Calculations on zinc-blende GaAs [F-43m] with GW (G₀W₀@PBE) yield a computed smallest direct gap of 1.322 eV. Measurements on it find a band gap of 1.4 eV (cubic, 298 K).
With PBEsol, we obtain for cubic CsPbCl3 [#221] a computed smallest direct gap of 1.840 eV.
Calculations on NaGaSiO4 [#24] (pressure: 3 GPa) with LDA yield a computed smallest direct gap of 3.569 eV.
With HSE06, we obtain for zincblende ScN (pressure: 4.5 GPa) a computed smallest direct gap of 3.658 eV. When ScN (rock-salt, Fm-3m) at ambient pressure is measured, the smallest direct gap is 2.1 eV.
With PBE, we obtain for ScGaAl2N4 [P-42m] a computed smallest direct gap of 3.264 eV.
Calculations on In2AlP3 [#156] (biaxial ε∥ = +2%, (11-20) plane) with HSE06@PBE yield a computed smallest direct gap of 1.418 eV.
Calculations on Zr2GeSiO8 [I-4] (-3% biaxial strain in the (001) plane, other dimensions held) with HSE06@PBE yield a computed smallest direct gap of 6.808 eV.
With PBEsol, we obtain for zincblende CdTe (biaxial ε∥ = +3%, (111) plane) a computed smallest direct gap of 0.459 eV. In experiments on unstrained CdTe (F-43m), the band gap is 1.47 eV (direct).
With PBE0, we obtain for 2H-SiC [P63mc] (+1.5% biaxial strain in the (0001) plane) a computed smallest direct gap of 5.536 eV. Experimentally, unstrained SiC (3C, F-43m) has a smallest direct gap of 6.0 eV (298 K).
With r2SCAN, we obtain for Pb2HgSTe2 [P3m1] a computed smallest direct gap of 0.812 eV.
With HSE06@PBE, we obtain for SrBaHf2O6 [#123] a computed smallest direct gap of 5.730 eV.
With r2SCAN, we obtain for Sr3CaSe4 [Cmmm] (-2.4% biaxial strain in the (001) plane, other dimensions held) a computed smallest direct gap of 2.465 eV.
Calculations on rutile SnO2 (biaxial ε∥ = +3%, (001) plane) with AM05+SOC yield a computed smallest direct gap of 0.738 eV. Experimentally, SnO2 (P42/mnm) has a band gap of 3.5 eV (n-type electrode).
With PBE0@PBE, we obtain for GeSiN2O [#4] (biaxial ε∥ = +1%, (100) plane) a computed smallest direct gap of 5.782 eV.
With WC, we obtain for CaMgH4 [#11] (biaxial ε∥ = -1.5%, (010) plane) a computed smallest direct gap of 2.928 eV.
Calculations on ZnGaPS [#160] (biaxial ε∥ = -1.5%, (0001) plane) with GW (G₀W₀@PBE) yield a computed smallest direct gap of 2.800 eV.